First-principles data

Na2Ga2SeTe3 (space group Fmm2), +2.4% biaxial strain in the (010) plane by SevenNet-l3i5 (machine-learned potential) → V/N 29.2 Å^3/atom
Ag₂LiSbTe₄ (space group I-42m, #121) by BEEF-vdW → calculated E_g 0.00 eV
UNi5Si3 (space group P4/mmm) by PET-OMat-S (machine-learned potential) → incompressibility 168 GPa
MgZn₇Se₈ (space group I-42m, #121) by PET-OMat-S+D3(BJ) (machine-learned potential) → arithmetic mean of the Voigt and Reuss shear moduli 25.52 GPa, E_VRH 67.14 GPa, elastic stiffness c11 81.13 GPa, elastic stiffness c12 50.26 GPa, elastic stiffness c13 50.17 GPa, elastic stiffness c33 81.46 GPa
C₄H₂N₂O₄ (space group P2₁/c, #14), pressurized to 1.5 GPa by HSEsol → calculated direct gap E_g,dir 3.700 eV
ZrMnRhGe (space group F-43m, #216), in the unit cell of TiMnRhGe by DFT-r2SCAN → mean nearest-neighbour distance 2.573 Å, average Zr-site bond length (8 nearest neighbors) 2.573 Å
BaSn₂Te₃ (space group P-3m1, #164), under uniaxial strain of -1.2% in the [0001] direction by PET-OMat-S (machine-learned potential) → V/N 36.7 Å^3/atom
β-CrPO4 (space group Cmcm), spins alternating (001) planes by optB88-vdW (remark: doubtful: it includes the strain energy of another functional's geometry) → total energy with respect to the ferromagnetically initialized calculation -29.53 meV per Cr atom